Calculated properties

DFT (r2SCAN) gives potassium at an interstitial site in ZnBe$_3$O$_4$ [I$\bar{4}$2m, #121] (remark: with one Be atom pushed out of its site, may include the filling of a band) a binding energy of one added K atom of -7.39 eV and a voltage for one added K atom of -7.39 V.

DFT (r2SCAN) predicts that potassium at an interstitial site in YCo(CN)$_6$ [P6$_3$/mmc, #194] has a binding energy of one added K atom of 0.87 eV, a voltage for one added K atom of 0.87 V, a volume that one added K atom takes up of 10.4 Å³ and a change of the cell's net moment with one K atom added of 1 μB.